Calculated properties

C15 NbCr2 (space group Fd-3m), In substituting for Nb, 1 in 8; GAM; substitutional energy 0.81 eV
La1 Mg1 Rh1 Si2 (space group I-4m2), Al incorporated on the Si sublattice (Al_Si), 1 of 10 replaced; optB86b-vdW (remark: doubtful: it includes the strain energy of another functional's geometry); substitutional energy 0.84 eV
O4 Si1 Zn2 (space group I-42d), Mn incorporated on the Zn sublattice (Mn_Zn), 1 of 12 replaced; DFT (PBEsol); substitutional energy 0.49 eV
kagome-staircase Ni3V2O8, Bi incorporated on the Ni sublattice (Bi_Ni) (site 1 of 2), 1 of 6 replaced; r2SCAN meta-GGA; substitutional energy 2.15 eV